Calculated properties

Compound; Space group; Case; Method; Remark; Result; lab value
D022 NbAl3; I4/mmm; -; PET-OMat-S (machine-learned potential); -; cell volume per atom 16.0 Å³/atom; -
ordered Ba0.5Ca0.5F2; P4/mmm, No. 123; +1% (001) biaxial strain; r²SCAN; doubtful; orientationally averaged effective hole mass (harmonic average) 2.593 m0; -
CuNiCo2; Imm2, No. 44; -; EAM (force field); -; "VRH shear modulus G 67.26 GPa; E_Hill 177.7 GPa; Poisson's ratio (Voigt–Reuss–Hill average) 0.321; isotropic aggregate V_P 5.369 km/s; polycrystalline transverse sound velocity 2.757 km/s; Debye temperature Θ_D from the average sound velocity 410.1 K"; -
hexagonal K3Sb; -; -; r²SCAN; -; theoretical E_g 0.80 eV; band gap 1.1 eV (hexagonal, n-type photocathode)